Formula	Space group	Functional	ΔEf [eV/atom]
Cu4YLaSi4	Cmmm, orthorhombic	DFT (PBEsol)	-0.64